Calculated properties

With OFR2, we obtain for a freestanding sheet of indium monosulfide (space group R-3m) (4 layers thick) an electron band mass of 0.21 m0.
Calculations on NiO2 (space group R-3m) with rVV10 yield an electron band mass of 0.82 m0.
With optPBE-vdW, we obtain for a freestanding sheet of NiC4N2H8O4 (space group C2/m) (1L nanosheet) an electron band mass of 1.33 m0.
With SOGGA11, we obtain for RbNa2Au3Sb2 (space group R-3m) an electron band mass of 0.19 m0.